Ga at the Σ5 (001) twist grain boundary in bcc Mo, energetically preferred site, 0.99 nm² of boundary area per solute atom by DFT (r2SCAN) → shortest Ga-Mo distance from the solute 2.57 Å, q_Bader of the Ga solute -0.36 e, Voronoi cell volume of the Ga solute 15.7 Å³